Calculated properties

r²SCAN+DMFT on the frontier bands at 600 K, paramagnetic run on CrTi2O6 (C2/m, monoclinic), bands: r2scan, kelvin: 600 finished: gap of the paramagnet by DMFT on the frontier bands = 1.2 eV, lasting local moment by DMFT on the frontier bands = 2 μB, instantaneous local moment along one axis by DMFT on the frontier bands = 2 μB
r2SCAN run on LuTiSn (I4/mmm) finished: calculated band gap = 0.00 eV
r²SCAN+U run on LiCoP3O9 (P21) finished: calculated band gap = 3.78 eV
r2SCAN run on Na4CuMn5O10 (P-1, triclinic), species: O2 finished: energy to give off O2 = 4.72 eV per molecule, mass that the first step gives off as O2 = 2.7 %
r2SCAN run on KLuCdF6 (P-6) finished: net moment = 0.00 μB/atom
r2SCAN run on ThRu4Sb12 (Im-3) finished: energy of formation = -0.38 eV/atom
r2SCAN run on ScVOs2B2 (P-62m, hexagonal) finished: bulk modulus = 277 GPa
r²SCAN+U run on szmikite (MnSO4·H2O) finished: largest atomic moment = 4.25 μB, magnetisation = 0.00 T, lead of parallel spins over the best other order = -6 meV per magnetic atom
r²SCAN linear response, mean field run on Ca2CrOsO6 (P21/m) finished: mean-field Néel temperature by linear response = 500 K
r²SCAN+U fit to orders, mean field run on LiCr2O4 (Pmc2_1, orthorhombic) finished: mean-field Curie temperature by the fit to orders = 695 K
PBE run on Ta2Os5CuB2 (P4/mbm, tetragonal) finished: volume = 13.1 Å³/atom
an optimally tuned hybrid (PBE-based) run on Cs2MgHgF6 (Fm-3m, cubic) finished: tuned share of exact exchange at short range = 39.7 %, spread of the Wannier function that it's tuned on = 0.60 Å²
r2SCAN run on LuGa3 (P6_3/mmc, hexagonal) finished: density = 8.77 g/cm³, energy above competing phases = 14 meV/atom, cohesive energy = 3.70 eV/atom, states at Fermi level = 0.26 per eV per atom
r²SCAN+U run on BaMn3O4 (C2/m, monoclinic) finished: net moment = 0.00 μB/atom
r²SCAN+U run on TiSnO3 (R-3, rhombohedral) finished: density = 4.41 g/cm³, energy above competing phases = 13 meV/atom
r2SCAN run on LiLuO2 (Pbca, orthorhombic) finished: net moment = 0.00 μB/atom
a study of an altermagnet's splitting in HSE06 (with r²SCAN's k-mesh correction) run on cobalt(II) chromate (Cmcm, orthorhombic) finished: mean altermagnetic splitting in HSE06 = 0.025 eV
r2SCAN run on SrCa(CO3)2 (R-3, rhombohedral) finished: shear modulus = 27 GPa, Young's modulus = 72 GPa
r2SCAN run on Lu3Rh4Ge4 (Immm) finished: net moment = 0.00 μB/atom
PBE run on Rh2Si (Fm-3m) finished: net moment = 0.00 μB/atom
r²SCAN+U fit to orders, Monte Carlo run on α-iron(III) oxide (R-3c, rhombohedral), transition: Néel finished: Néel temperature by the fit to orders = 784 K; vs lab value: Néel temperature 958 K (α, canted antiferromagnet)
r2SCAN run on Cr2TaNbO8 (Imm2) finished: net moment = 0.00 μB/atom
r²SCAN+U run on Co3OF4 (Imm2, orthorhombic) finished: net moment = 0.00 μB/atom
PBE run on TlSe-type InGaTe2 finished: volume = 31.2 Å³/atom